With r2SCAN, we obtain for a nearest-neighbor As_{Ge}–Sb_{Ge} pair in diamond-cubic germanium (Fd-3m, cubic) (ground-state configuration in each charge state) (remark: the pair may not be bound) a lowest principal value of the defect elastic dipole, q = +2, Fermi energy at the valence-band maximum (expansion positive) of 7.6 eV, an intermediate principal value of the force dipole tensor (elastic dipole, positive for dilation of the crystal) in the +2 charge state, E_F at the valence band top of 7.9 eV and a largest principal value of the elastic dipole tensor in charge state +2 with the Fermi level at the VBM (positive for lattice expansion) of 7.9 eV.
Calculations on As on Te's site next to Cl on Te's site in zinc-blende CdTe (F-43m) (in its lowest form at each charge) with r2SCAN (remark: not checked against measurements) yield a lowest principal elastic dipole moment at charge 0 (positive sign: defect expands the lattice) of -4.8 eV, a median of the three elastic dipole tensor eigenvalues for the defect with charge 0 (positive when the crystal tends to expand) of -4.7 eV and a highest principal component of the elastic dipole tensor, P_max (charge state 0, positive for expansion of the host) of -2.5 eV.
With PBEsol, we obtain for the point defect Br_{i} in boron nitride (BN) (F-43m, cubic) (in the lowest-energy configuration along its migration path) (remark: not checked against measurements) a lowest principal value of the defect elastic dipole, q = +1, Fermi energy at the valence-band maximum (expansion positive) of 43.1 eV, an intermediate principal value of the force dipole tensor (elastic dipole, positive for dilation of the crystal) in the +1 charge state, E_F at the valence band top of 46.7 eV and a largest principal value of the elastic dipole tensor in charge state +1 with the Fermi level at the VBM (positive for lattice expansion) of 77.2 eV.
Calculations on the point defect Zr_{i} in cassiterite (tin(IV) oxide) (in the lowest-energy configuration along its migration path) with r2SCAN (remark: not checked against measurements) yield a lowest principal value of the defect elastic dipole, q = +4, Fermi energy at the valence-band maximum (expansion positive) of 14.8 eV, an intermediate principal value of the force dipole tensor (elastic dipole, positive for dilation of the crystal) in the +4 charge state, E_F at the valence band top of 20.3 eV and a largest principal value of the elastic dipole tensor in charge state +4 with the Fermi level at the VBM (positive for lattice expansion) of 29.9 eV.
With DD-r2SCAN, we obtain for a nearest-neighbor Ag_{Zn}–Na_{Zn} pair in zinc-blende ZnS (F-43m, cubic) (ground-state configuration in each charge state) (remark: not checked against measurements) a lowest principal value of the defect elastic dipole, q = -1, Fermi energy at the valence-band maximum (expansion positive) of 5.5 eV, an intermediate principal value of the force dipole tensor (elastic dipole, positive for dilation of the crystal) in the -1 charge state, E_F at the valence band top of 10.9 eV and a largest principal value of the elastic dipole tensor in charge state -1 with the Fermi level at the VBM (positive for lattice expansion) of 11.0 eV.
With DD-r2SCAN, we obtain for a nearest-neighbor Mg_{Al}–V_{O} pair in theta-aluminum(III) oxide (C2/m, monoclinic) (ground-state configuration in each charge state) (remark: not checked against measurements) a lowest principal value of the defect elastic dipole, q = -1, Fermi energy at the valence-band maximum (expansion positive) of 1.1 eV, an intermediate principal value of the force dipole tensor (elastic dipole, positive for dilation of the crystal) in the -1 charge state, E_F at the valence band top of 4.1 eV and a largest principal value of the elastic dipole tensor in charge state -1 with the Fermi level at the VBM (positive for lattice expansion) of 4.9 eV.
Calculations on vanadium at the Si position in sinoite (disilicon dinitride oxide) (ground-state configuration in each charge state) with r2SCAN (remark: not checked against measurements) yield a lowest principal value of the defect elastic dipole, q = +1, Fermi energy at the valence-band maximum (expansion positive) of 0.6 eV, an intermediate principal value of the force dipole tensor (elastic dipole, positive for dilation of the crystal) in the +1 charge state, E_F at the valence band top of 2.3 eV and a largest principal value of the elastic dipole tensor in charge state +1 with the Fermi level at the VBM (positive for lattice expansion) of 3.1 eV.
With HSE06, we obtain for a nearest-neighbor B_{Be}–H_{i} pair in wurtzite beryllium monoxide (ground-state configuration in each charge state) (remark: not checked against measurements) a lowest principal elastic dipole moment at charge 0 (positive sign: defect expands the lattice) of 2.7 eV, a median of the three elastic dipole tensor eigenvalues for the defect with charge 0 (positive when the crystal tends to expand) of 3.7 eV and a highest principal component of the elastic dipole tensor, P_max (charge state 0, positive for expansion of the host) of 11.6 eV.
With HSE06, we obtain for a nearest-neighbor N_{O}–W_{Hf} pair in ordered Hf0.5Zr0.5O2 (Pc, monoclinic) (ordered alloy, ground-state structure in each charge state) (remark: the supercell may bias an open shell's anisotropy; not checked against measurements) a lowest principal value of the defect elastic dipole, q = -1, Fermi energy at the valence-band maximum (expansion positive) of -3.4 eV, an intermediate principal value of the force dipole tensor (elastic dipole, positive for dilation of the crystal) in the -1 charge state, E_F at the valence band top of 1.4 eV and a largest principal value of the elastic dipole tensor in charge state -1 with the Fermi level at the VBM (positive for lattice expansion) of 2.3 eV.
With HSE06, we obtain for a nearest-neighbor F_{O}–Ga_{Mg} pair in periclase (magnesium monoxide) (ground-state configuration in each charge state) (remark: the pair may not be bound; not checked against measurements) a lowest principal value of the defect elastic dipole, q = +2, Fermi energy at the valence-band maximum (expansion positive) of 3.2 eV, an intermediate principal value of the force dipole tensor (elastic dipole, positive for dilation of the crystal) in the +2 charge state, E_F at the valence band top of 3.2 eV and a largest principal value of the elastic dipole tensor in charge state +2 with the Fermi level at the VBM (positive for lattice expansion) of 5.6 eV.
Calculations on a nearest-neighbor Si_{Ga}–V_{Ga} pair in wurtzite gallium mononitride (ground-state configuration in each charge state) with DD-r2SCAN (remark: the spin is unsure; not checked against measurements) yield a lowest principal elastic dipole moment at charge 0 (positive sign: defect expands the lattice) of -5.3 eV, a median of the three elastic dipole tensor eigenvalues for the defect with charge 0 (positive when the crystal tends to expand) of -4.3 eV and a highest principal component of the elastic dipole tensor, P_max (charge state 0, positive for expansion of the host) of -0.3 eV.
With r2SCAN, we obtain for a nearest-neighbor F_{O}–Sc_{Hf} pair in m-hafnium(IV) oxide (ground-state configuration in each charge state) (remark: the supercell may bias an open shell's anisotropy; not checked against measurements) a lowest principal value of the defect elastic dipole, q = -1, Fermi energy at the valence-band maximum (expansion positive) of -1.1 eV, an intermediate principal value of the force dipole tensor (elastic dipole, positive for dilation of the crystal) in the -1 charge state, E_F at the valence band top of 0.3 eV and a largest principal value of the elastic dipole tensor in charge state -1 with the Fermi level at the VBM (positive for lattice expansion) of 7.0 eV.